Simulation summary

At the RPBE on r2SCAN geometries level, dissolved Ru in RhAl (space group Pm-3m) (rich limits set by the pure elements or spontaneous vacancies, ignoring other compounds) (remark: the same calculation in r2SCAN missed its lab check; this route is in doubt) shows a Rh-rich equilibrium activation enthalpy of diffusion via V_Al, with its most stable site as the zero of energy of 3.37 eV and an equilibrium activation energy Q for diffusion via Al vacancies in the Al-rich limit, measured from its lowest-energy site of 8.13 eV.

According to optB86b-vdW on r2SCAN geometries, solute K atoms in ScAl (space group Pm-3m, #221) (rich limits from the elemental reference phases or the onset of spontaneous vacancy formation, neglecting secondary compound phases) (remark: the same calculation in r2SCAN missed its lab check; this route is in doubt) has a Sc-rich equilibrium activation enthalpy of diffusion via V_Al, with its most stable site as the zero of energy of 3.02 eV and an equilibrium activation energy Q for diffusion via Al vacancies in the Al-rich limit, measured from its lowest-energy site of 5.87 eV.

At the r2SCAN meta-GGA level, dissolved Zn in AuAl2 (space group Fm-3m) (rich limits set by the pure elements or spontaneous vacancies, ignoring other compounds) (remark: this method missed its lab check) shows an Au-rich equilibrium activation enthalpy of diffusion via V_Al, with its most stable site as the zero of energy of 2.24 eV and an equilibrium activation energy Q for diffusion via Al vacancies in the Al-rich limit, measured from its lowest-energy site of 3.52 eV.

At the PBEsol on r2SCAN geometries level, dissolved Rh in OsAl (space group Pm-3m) (rich limits set by the pure elements or spontaneous vacancies, ignoring other compounds) (remark: the same calculation in r2SCAN missed its lab check; this route is in doubt) shows an Os-rich equilibrium activation enthalpy of diffusion via V_Al, with its most stable site as the zero of energy of 8.59 eV and an equilibrium activation energy Q for diffusion via Al vacancies in the Al-rich limit, measured from its lowest-energy site of 10.70 eV.